First-principles data

According to optB88-vdW//rev-vdW-DF2, the step from cyclo[C(C(CH)(CH₂))CCHC(CH₂)CHCH]* and O* (initial state) to cyclo[C(C(C)(CH₂))CCHC(CH₂)CHCH]* and OH* (final state) on the Ru(10-15) facet (remark: the same calculation in rev-vdW-DF2 missed its lab check) has a reaction barrier referenced to the separately adsorbed reactants of 1.61 eV. According to rev-vdW-DF2, the reaction Al(CH3CH(CH2)CH3)3Cl* + Ti(CH3)Cl2* → Al(CH3CH(CH2)CH3)2Cl* + Ti(CH3CH(CH2)CH3)(CH3)Cl2* on Al-terminated γ-TiAl(110) (remark: this method missed its lab check) has a reaction barrier referenced to the separately adsorbed reactants of 0.86 eV. At the RPBE//rev-vdW-DF2 level, the reaction Mo(N(CH3)2)* + O* → Mo(CH3NCH2)* + OH* on Mo(110) shows a reaction barrier referenced to the separately adsorbed reactants of 1.71 eV. At the rev-vdW-DF2 level, the reaction CHCHCHCHCHO* + O* → CHCHCCHCHO* + OH* on the Cu(111) surface (remark: this method missed its lab check) shows a reaction barrier referenced to the separately adsorbed reactants of 0.79 eV. According to optB88-vdW//rev-vdW-DF2, the reaction CH3CH* + O* → CH3C* + OH* on Rh(211) (remark: the same calculation in rev-vdW-DF2 missed its lab check) has a reaction barrier referenced to the separately adsorbed reactants of 1.30 eV. At the rev-vdW-DF2 level, the reaction WF₆* + Si* → WF₅* + SiF* on the W(110) surface (remark: this method missed its lab check; an adsorbed state has a lower form, perhaps behind a barrier) shows a reaction barrier referenced to the separately adsorbed reactants of 0.72 eV. According to RPBE//rev-vdW-DF2, the reaction Ir(EtCp)(chd)* + O* → Ir(EtCp)* + cyclo[CH(O)CHCH2CH2CHCH]* on Ir(111) (chd: 1,3-cyclohexadiene) (remark: the path may rise further; only an estimate, as no saddle converged) has a reaction barrier referenced to the separately adsorbed reactants of 1.29 eV. At the r2SCAN+rVV10//rev-vdW-DF2 level, the reaction H2O* + O* → 2 OH* on Mo/Si-terminated tetragonal MoSi2(110) (remark: the same calculation in rev-vdW-DF2 missed its lab check; a lower minimum lies just before the saddle) shows a reaction barrier referenced to the separately adsorbed reactants of 0.30 eV. At the RPBE//rev-vdW-DF2 level, the reaction Ta(N(CH3)2)3(NH)* + H* → Ta(N(CH3)2)2(NH)* + HN(CH3)2* on N-terminated ε-TaN(10-11) (remark: the saddle is only one stage's, and another may be higher; a much lower path may exist; DFT didn't follow the whole path) shows a reaction barrier referenced to the separately adsorbed reactants of 2.02 eV. According to optB88-vdW//rev-vdW-DF2, the conversion of adsorbed TiI₄ and adsorbed AlH₂ into adsorbed AlH₂I and adsorbed TiI₃ on Al-terminated Al₃Ti(110) (remark: the same calculation in rev-vdW-DF2 missed its lab check) has a reaction barrier referenced to the separately adsorbed reactants of 0.28 eV. At the r2SCAN+rVV10//rev-vdW-DF2 level, Al(C₂H₅)₃Cl* + Rh(CO)₂* → Al(C₂H₅)₂Cl* + Rh(C₂H₅)(CO)₂* on RhAl(110) (Al/Rh termination) (remark: the same calculation in rev-vdW-DF2 missed its lab check; only an estimate, as no saddle converged) shows a reaction barrier referenced to the separately adsorbed reactants of 0.62 eV. At the optB88-vdW//rev-vdW-DF2 level, the reaction Ta(N(CH3)2)* + H* → Ta* + HN(CH3)2* on Al-terminated Al3Ta(110) (remark: the same calculation in rev-vdW-DF2 missed its lab check; the saddle is only one stage's, and another may be higher; DFT didn't follow the whole path) shows a reaction barrier referenced to the separately adsorbed reactants of 1.05 eV.